First-principles data

We ran HSE06@PBE on CdMg4ZnO6 (space group P1) and found that its calculated band gap E_g is 3.6 eV.